First-principles data

With PBEsol+DMFT, we obtain for Au at the Cr position in L12 CrPt<sub>3</sub> (12.5% Au doping) a largest lasting moment of a d shell in the paramagnet of 3.545 μB and a largest instantaneous moment of a d shell of 3.783 μB. With PBEsol+DMFT, we obtain for delafossite PdCoO2 (R-3m) a largest lasting moment of a d shell in the paramagnet of 0.088 μB and a largest instantaneous moment of a d shell of 1.028 μB.